DFT results

MgZnSn2O6 (Cm, monoclinic)
functional: GGA-PBEsol
mean electron mass: 0.24 m_e

La2Ti2O7 (Cmc21), -1.2% uniaxial strain along [010]
functional: WC
mean electron mass: 1.38 m_e

HZO (HfZrO4) (Pc, monoclinic), ε_[001] = +0.5%, uniaxial
functional: GGA-PBE
remark: doubtful: differences from other cells or methods may come from unequal k-meshes, smearings or other settings
mean electron mass: 1.86 m_e

Li2MnSnS4 (I-42m, tetragonal)
functional: GGA-PBE
remark: doubtful
mean electron mass: 0.80 m_e

Li2SbBiO6 (R3)
functional: AM05
mean electron mass: 0.44 m_e

Na2PdC2 (P-3m1, trigonal), -1.2% biaxial strain parallel to (0001)
functional: GLLB-SC
mean electron mass: 0.30 m_e

Sc2Ge2Se5 (P-3m1)
functional: rev-vdW-DF2
mean electron mass: 0.24 m_e

PbSi4C5 (R3m), -1.2% biaxial strain in the (0001) plane
functional: RPBE
mean electron mass: 0.38 m_e